DFT results

Q: What does r²SCAN+rVV10 give for RbSeBr3 (P1)?
A: The calculated least direct gap is 2.02 eV.

Q: What does HSE06 hybrid DFT give for SrSi(BO3)2 (R-3)?
A: The calculated least direct gap is 7.69 eV and the calculated band gap with spin-orbit coupling is 7.51 eV.

Task: estimate the HSE06 hybrid DFT result for y-YPS.
Answer: calculated least direct gap 7.19 eV and calculated band gap with spin-orbit coupling 7.07 eV

Task: estimate the GW (G₀W₀@r²SCAN) result for Rb2NbF6 (P-3m1).
Answer: calculated least direct gap 4.39 eV, calculated band gap with spin-orbit coupling 4.27 eV, quasiparticle weight at valence top 0.81 and quasiparticle weight at conduction bottom 0.80

Task: estimate the HSE06 hybrid DFT result for C5H4BrNO3 (Pna21).
Answer: calculated least direct gap 3.30 eV and calculated band gap with spin-orbit coupling 3.29 eV

Q: What does r²SCAN+rVV10 give for Tl4PuSe4 (C2/m)?
A: The calculated least direct gap is 0.50 eV and the calculated band gap with spin-orbit coupling is 0.19 eV.

Task: estimate the HSE06 hybrid DFT result for ErMn2O5 (Pbam) (remark: 4f levels left out).
Answer: calculated least direct gap 3.10 eV

Q: What does HSE06 hybrid DFT give for Eu5Cr2O12 (C2/m)?
A: The calculated least direct gap is 0.50 eV.

Q: What does HSE06 hybrid DFT give for CaC2O4·H2O (P21/c)?
A: The calculated least direct gap is 5.32 eV and the calculated band gap with spin-orbit coupling is 5.32 eV.

Q: What does HSE06 hybrid DFT give for C2H5ClCuO4 (P21/c)?
A: The calculated least direct gap is 3.94 eV.

Task: estimate the HSE06 hybrid DFT result for C10H6O4N4 (Fmmm).
Answer: calculated least direct gap 2.96 eV and calculated band gap with spin-orbit coupling 2.95 eV

Q: What does HSE06 hybrid DFT give for Ba5Y8Zn4O21 (I4/m)?
A: The calculated least direct gap is 4.96 eV and the calculated band gap with spin-orbit coupling is 4.90 eV.

Task: estimate the r²SCAN+rVV10 result for C16H14FeN2O4S (P-1).
Answer: calculated least direct gap 2.51 eV

Task: estimate the r2SCAN meta-GGA result for K2Cu(SO4)Cl2 (Pnma).
Answer: calculated least direct gap 1.48 eV

Q: What does r2SCAN meta-GGA give for CsSi3O6(OH) (P212121)?
A: The calculated least direct gap is 5.60 eV.

Q: What does HSE06 hybrid DFT give for Rb2NiCl5 (I4mm)?
A: The calculated least direct gap is 1.64 eV.